Simulation summary

We ran r2SCAN+rVV10 on a supported Ni_2 cluster on NH2- and NH-covered β-Si3N4(10-10) (4.5 and 4.5 per nm², respectively) (energetically best arrangement flat on the substrate) (remark: a lower flat form between the capping groups may have been missed) and found that its shortest Ni-Ni distance in the cluster is 2.19 angstrom, its d_min(N_surf) is 2.01 angstrom, its Σq_Bader over the cluster atoms is -0.07 e, its sum of the Hirshfeld spin moments of the cluster atoms is 1.9 μB and its energy to detach the cluster from the support with its shape held frozen (positive if bound) is 2.47 eV.
We ran r2SCAN+rVV10 on a 2-atom Ni cluster on Si(111), with one CH3 on each top Si atom (lowest flat-lying form) (remark: an atom lies within the surface; the lowest form lies wholly beneath the top layer; the flat form isn't level) and found that its shortest Ni-Ni distance in the cluster is 2.77 angstrom, its d_min(Si_surf) is 2.27 angstrom, its Σq_Bader over the cluster atoms is -0.41 e, its sum of the Hirshfeld spin moments of the cluster atoms is 0.0 μB and its energy to detach the cluster from the support with its shape held frozen (positive if bound) is 6.76 eV.
We ran r2SCAN+rVV10 on a 2-atom Ni cluster on W(110), with half a layer of O in threefold hollows (2×1) (lowest flat-lying form) and found that its shortest Ni-Ni distance in the cluster is 2.52 angstrom, its d_min(W_surf) is 2.35 angstrom, its Σq_Bader over the cluster atoms is -0.35 e, its sum of the Hirshfeld spin moments of the cluster atoms is 0.0 μB and its energy to detach the cluster from the support with its shape held frozen (positive if bound) is 6.33 eV.
When a cluster of 3 Ni atoms on α-cristobalite SiO2(101) terminated by 2.4 OSi(CH3)3 and 2.4 OH groups per square nanometer (most favorable stacked or standing-up configuration) is calculated with r2SCAN+rVV10 (remark: may include a change of the surface itself; an atom lies within the surface), the shortest Ni-Ni distance in the cluster is 2.19 angstrom, the d_min(H_surf) is 1.81 angstrom, the Σq_Bader over the cluster atoms is 0.25 e, the sum of the Hirshfeld spin moments of the cluster atoms is 2.1 μB and the energy to detach the cluster from the support with its shape held frozen (positive if bound) is 2.29 eV.